Experiment gives ZnP2 (phase not stated) a formation enthalpy of -24.3 kcal/mol (298 K). AM05 gives zinc diphosphide (space group Pna2_1, #33) a formation energy per atom of -0.25 eV/atom.
DFT-r2SCAN gives HgCd2S2Se (space group I-4m2) a formation energy per atom of -0.58 eV/atom.
DFT-r2SCAN predicts that YSc2AlN4 (space group Pmmm) has a formation energy per atom of -1.80 eV/atom.
DFT-PBEsol gives Na2CuSnCl6 (space group R3, #146) a formation energy per atom of -1.22 eV/atom.
Experimentally, ZrO2 (P21/c) has a formation enthalpy of -3.731 eV/atom (monoclinic). DFT-r2SCAN predicts that monoclinic ZrO2 (space group P21/c) (remark: doubtful: two programs disagree under PBEsol) has a formation energy per atom of -3.75 eV/atom.
DFT-r2SCAN predicts that Hf2Mo (space group I4/mmm, #139) has a formation energy per atom of 0.00 eV/atom.
MACE-MPA-0 (machine-learned potential) gives Li2BaZrO4 (space group I-42m, #121) a formation energy per atom of -2.75 eV/atom.
MS-B86bl predicts that Cr3N (space group P6_322, #182) has a formation energy per atom of 0.01 eV/atom.
r2SCAN+SOC predicts that Al4Se3S2 (space group C2/m, #12) has a formation energy per atom of -0.81 eV/atom.
DFT-r2SCAN predicts that Rb3GaF6 (space group P-1, #2) has a formation energy per atom of -3.04 eV/atom.
DFT-PBEsol gives Pb2GeSiS8 (space group C2/m) a formation energy per atom of -0.08 eV/atom.
rVV10 gives K2Bi2O2SSe (space group P4mm, #99) a formation energy per atom of -0.92 eV/atom.
WC predicts that YInS2 (space group R-3m, #166) has a formation energy per atom of -1.60 eV/atom.
PET-OMAD-S (machine-learned potential) predicts that In2AgZn (space group Pm, #6) has a formation energy per atom of 0.01 eV/atom.
DFT-r2SCAN predicts that IrAg2Cu3 (space group P2/m) has a formation energy per atom of 0.19 eV/atom.
DFT-PBEsol predicts that YHfIn2 (space group P4/mmm) has a formation energy per atom of -0.28 eV/atom.